Simulation summary

[r2SCAN+rVV10] LiCu₂Si (space group Fm3̄m): electronic density of states near the Fermi level (within about 0.4 eV) = 0.206 states/eV per atom
[SCAN+rVV10] ZrCu₄Al (space group F4̄3m): electronic density of states near the Fermi level (within about 0.4 eV) = 0.518 states/eV per atom
[GGA-PBEsol] Ir2Rh9Pt (space group P4/mmm), Au substituting for Pt, 1 in 4: electronic density of states near the Fermi level (within about 0.4 eV) = 1.290 states/eV per atom
[HSE06 hybrid DFT] Au14AgAl (space group P4/mmm): electronic density of states near the Fermi level (within about 0.4 eV) = 0.238 states/eV per atom
[r2SCAN meta-GGA] Cr3Si-type Mo₃Sn, La_Mo, x_La = 16.7%: electronic density of states near the Fermi level (within about 0.4 eV) = 0.710 states/eV per atom
[DFT-LDA] PdV₂S₂Se₄ (space group C2/m), neutral v_Se (3-fold site), 27-atom supercell: electronic density of states near the Fermi level (within about 0.4 eV) = 0.460 states/eV per atom, degree of spin polarisation around EF = 3.31 %, total magnetization of the cell = 0.590 μB, maximum atom-resolved spin moment = 0.245 μB
[HISS] BaYIn2 (space group P4/mmm), La substituting for Ba, 1 in 8: electronic density of states near the Fermi level (within about 0.4 eV) = 0.516 states/eV per atom
[DFT-LDA] Sc₇As₂Te₂ (space group Imm2) (remark: doubtful: the average over energy may be far from the value at the Fermi level itself, and can even change the other way): electronic density of states near the Fermi level (within about 0.4 eV) = 1.063 states/eV per atom
[vdW-DF-cx] ZrNb2N (space group P4/nmm): electronic density of states near the Fermi level (within about 0.4 eV) = 0.769 states/eV per atom
[HISS] Cu₄Zn₃ (space group I4/mmm), Ga_Zn (next to 6 Cu and 8 Zn), 1 out of 15: electronic density of states near the Fermi level (within about 0.4 eV) = 0.190 states/eV per atom
[vdW-DF3-opt2] Ta4V5WC5 (space group P3m1), B substituting for C (site 1 of 5), 20% B: electronic density of states near the Fermi level (within about 0.4 eV) = 0.512 states/eV per atom
[DFT-LDA] MgVGe (space group P4/nmm): electronic density of states near the Fermi level (within about 0.4 eV) = 0.550 states/eV per atom
[HSE06 hybrid DFT] MgTiPd (space group P4/nmm), Ta substituting for Ti, 1 in 8: electronic density of states near the Fermi level (within about 0.4 eV) = 0.435 states/eV per atom
[SG4] Zr₂Co₂Au (space group P4/mbm): electronic density of states near the Fermi level (within about 0.4 eV) = 0.957 states/eV per atom
[r2SCAN+D3(BJ)-ATM] TaZn₂Ga₄ (space group I4/mmm), neutral V_Ta, 28-atom supercell: electronic density of states near the Fermi level (within about 0.4 eV) = 0.202 states/eV per atom
[DFT-LDA] ScHfIrCu (space group F-43m): electronic density of states near the Fermi level (within about 0.4 eV) = 0.661 states/eV per atom
[OFR2] Nb₂Pd₉In (space group P4/mmm), Zn_Pd (site 4 of 4), 1 out of 18: electronic density of states near the Fermi level (within about 0.4 eV) = 0.786 states/eV per atom
[HSE12s] B₃N₂As (space group P3m1): electronic density of states near the Fermi level (within about 0.4 eV) = 0.060 states/eV per atom
[optB88-vdW] SrRh₆SbAs₃ (space group P6̄m2), neutral As_Rh (4-fold site), 33-atom supercell: electronic density of states near the Fermi level (within about 0.4 eV) = 0.524 states/eV per atom
[DFT-LDA] HfNb2Ti3C6 (space group C2/m): electronic density of states near the Fermi level (within about 0.4 eV) = 0.278 states/eV per atom
[HSE06 hybrid DFT] NbIr (space group P4/mmm): electronic density of states near the Fermi level (within about 0.4 eV) = 0.659 states/eV per atom
[DFT-LDA] MnIrPt2 (space group P4/mmm): electronic density of states near the Fermi level (within about 0.4 eV) = 0.944 states/eV per atom, maximum atom-resolved spin moment = 3.461 μB
[DFT-LDA] Sr₂Cu₃O₅ (space group Cmmm): electronic density of states near the Fermi level (within about 0.4 eV) = 0.293 states/eV per atom
[GGA-PBEsol] Ta₅C₂N₃ (space group Cm): electronic density of states near the Fermi level (within about 0.4 eV) = 0.451 states/eV per atom